Crystal, Space group, System, lab value, Method, Remark, Result
AlB2-type niobium diboride, #191, -, -, PBEsol, -, C13 197.0 GPa; C33 464.1 GPa; C44 235.4 GPa; Poisson's ratio (Voigt–Reuss–Hill average) 0.210; v_L (polycrystal) 9.225 km/s; transverse sound velocity v_t of the polycrystalline aggregate 5.586 km/s
collapsed tetragonal Ca122, -, -, -, PBEsol, -, average volume per atom 15.8 Å³ per atom
fluorite-type CoSi2, Fm-3m, at 5 GPa, -, vdW-DF-cx, without LO-TO splitting, highest Γ-point phonon frequency 366 cm-1
rhombohedral ordered Sc0.25Ga0.25Al0.5N, #160, -, -, PBEsol, -, heat of formation -1.22 eV per atom
alpha-GeTe, R3m, -2% biaxial strain in the (0001) plane, -, r²SCAN, -, ΔE vs. the undeformed cell 6.692 meV per atom; mean biaxial stress (tension positive) -1.909 GPa
cubic LaZn, #221, -, "band gap = 0 eV (B2, a metal, no gap)", vdW-DF, -, computed bandgap energy 0.00 eV
TaVC2, P-6m2, -, -, r²SCAN, -, C13 142.2 GPa; C33 739.0 GPa; C44 53.40 GPa; ħω_p (directional average) 4.788 eV; unscreened plasma energy in the basal plane 5.350 eV; Drude plasma frequency for light polarized along c 3.397 eV
tetragonal ordered Ga0.5Al0.5Sb, #115, "+2.4% (001) biaxial strain, out-of-plane dimension fixed", -, rSCAN, -, reciprocal of the direction-averaged inverse hole effective mass 0.092 mₑ; ΔE vs. the undeformed cell 12.39 meV per atom; mean biaxial stress (tension positive) 2.745 GPa